| formula | symmetry | system | theory | remark | result |
|---|---|---|---|---|---|
| SiMe3(NMe2) adsorbed on bare tetragonal SrTiO3(001), TiO2-ended | - | molecular adsorption, coverage 0.83 nm⁻² | rev-vdW-DF2//r2SCAN+rVV10 | not checked against measurements; the real surface's reconstruction is left out; at best metastable, as a reacted form is lower in r2SCAN+rVV10 | E_slab+ads − E_slab − E_ads,free -1.38 eV |
| Si3Ge (P-4m2) with Se on 2.08% of the Si sites (7.5×10²⁰ cm⁻³) | - | ordered alloy, periodic array of neutral dopants, site beside 2 Si and 2 Ge, at the undoped r2SCAN lattice, site symmetry mm2, no spin-orbit coupling | TASK on r2SCAN geometries | not checked against measurements; another form is close in energy, and other methods may prefer it; its carriers are neither clearly free nor bound | energy of the conduction valley at 0.33 along Γ→Z above the CBM, undoped host 0.254 eV |
| gas-phase ligand-exchange reaction Al(CH₃)₂Cl + SnCl₄ → Al(CH₃)Cl₂ + Sn(CH₃)Cl₃ | - | - | transition-state theory with Eckart tunneling on PW6B95-D3(BJ)//ωB97X-D3(BJ) | not checked against measurements; overstated, as the saddle lies below the reactants | log10(k_∞/cm³ molecule⁻¹ s⁻¹) at 100 °C -14.1; log10(k_∞/cm³ molecule⁻¹ s⁻¹) at 200 °C -14.4; log10(k_∞/cm³ molecule⁻¹ s⁻¹) at 300 °C -14.5; log10(k_∞/cm³ molecule⁻¹ s⁻¹) at 400 °C -14.5 |
| 4H-SiC | P6₃mc | substitutional vanadium on the Si site next to a H interstitial, hexagonal Si site, spin moment 2 μB in charge state 0 and 1 μB in charge state -1, metastable in charge state 0 | HISS | this method missed its lab check | (0/1−) acceptor level above the valence band 2.53 eV; (0/1−) acceptor level below the conduction band 1.15 eV |
| (101̄0) surface of β-Si₃N₄ terminated by NH₂ (4.5 nm⁻²) and NH (4.5 nm⁻²) | - | etch step (*N)2Si(OH)2 + H2O(g) → (*N)Si(OH)3 + *NH (H2O breaking the Si-N back bond, with a neighbouring group of the surface as the proton's relay; once the site has reacted with 1 H2O), 1.32 nm² surface cell | r2SCAN+rVV10 | - | zero-point energy correction to the barrier relative to the adsorbed reactant -0.09 eV; ΔE_ZPE of the transition state vs. separated reactants -0.01 eV; zero-point contribution to the adsorption energy of the reactant 0.08 eV; ΔZPE of reaction, from isolated reactants to product 0.11 eV |
| Ir(111), with a quarter layer of O in fcc hollows (2×2) | - | surface Ir atom (bonded to 9 Ir, and to Cl of the adsorbate; 1.2 Å below the adsorbate-free surface's top heavy atom) beside intact adsorbed SiH3Cl, coverage 0.98 per nm² | r2SCAN on r2SCAN+rVV10 geometries | at best metastable, as a reacted form is lower | Ir Bader charge (ground state) 0.03 e; Bader charge of Ir with the core hole (hole charge included) -0.13 e |
| amorphous InGaZnO4 (cooled at 3 K/ps) | - | O atom (of a hydroxyl; neighbours Ga at 1.95 Å (which has 5 O), In at 2.12 Å (6 O); H at 0.982 Å; 0.98 Å from the defect) at interstitial H (charge +1; as a hydroxyl; nearest metals Ga at 2.3 Å, Ga at 2.6 Å, In at 2.8 Å, Zn at 2.9 Å and In at 3.0 Å), 1 eV broadening, energy scale calibrated to ZnO's measured peak | LAK with a full core hole on r2SCAN geometries | such values missed their lab check; a learned potential made the glass; includes a lasting rearrangement of the glass | E_onset (O K-edge, σ = 0.25 Mb) 533.53 eV; center of gravity of the O K-edge absorption from 528 to 548 eV 539.70 eV; O K-edge NEXAFS peak position (1st of 2) 535.6 eV; O K-edge photoabsorption peak location (no. 2 of 2) 538.4 eV |
| reaction Al(CH3)3* → Al(CH3)2* + CH3* on Al/Ni-terminated NiAl(110) precovered with 3.0 (EtCp) per nm² | - | surface cell area 1.64 nm² | rev-vdW-DF2 | the saddle has no imaginary mode on a rigid slab; the layer rearranges into a higher form than its reference, and a lower one may exist | Al–C distance in the transition state, breaking bond 3.11 angstrom; Bader charge on the adsorbate in the transition state (net) 0.22 e; zero-point vibrational energy correction to the forward reaction barrier 0.00 eV |
| pristine Al(111) | - | ordered monolayer of the phosphonic acid C4H11O3P (R-PO(OH)2 → RPO3H* + ½ H2, R = butyl), packing density 3.63 molecules/nm², 1 per supercell | rev-vdW-DF2 | this kind of calculation missed its lab check | adlayer thickness from the outermost atom of the uncoated surface to that of the adsorbates, disregarding hydrogen 6.1 angstrom |
| one S atom on free-standing monolayer h-BN with a 21.8° tilt grain boundary of pentagons and heptagons containing B–B bonds | - | saddle-point configuration for permeation, upper denotes one of the optimized defect's two different faces | r2SCAN+rVV10 | bonds of the sheet break open | max. harmonic vib. freq. of the guest (frozen host) 545 1/cm; harmonic frequency of the adsorbate's 2nd highest mode (frozen substrate) 528 1/cm; 3rd-highest guest vibrational wavenumber in the frozen-sheet harmonic approximation, imaginary as negative -116 1/cm |
| ordered Hf₀.₅Zr₀.₅O₂ | Pc | La_Zr–Sr_Hf center, polar orthorhombic phase, Hf and Zr in alternate (001) planes, charge -1, atom: Sr with 7 O at 2.31 to 2.50 Å, part of the defect | HSE06 ΔSCF on r2SCAN geometries | such values missed their lab check, which had only other elements | Sr 3d core-level binding energy shift relative to substitutional Sr on the Hf site in charge state -2 0.68 eV |
| amorphous Ga-Zn oxide (Ga:Zn = 1:1) | - | O atom (bonded to 2 Ga and 1 Zn; 2.93 Å from the defect) at an O vacancy (charge 0; the missing O was bonded to 2 Ga and 1 Zn; nearest metals Ga at 1.2 Å, Ga at 1.7 Å, Zn at 2.7 Å, Ga at 3.1 Å and Zn at 3.3 Å) | LAK on r2SCAN geometries | such values missed their lab check; a learned potential made the glass; the sign means little, as η is near 1 | C_Q(¹⁷O) -4.31 MHz |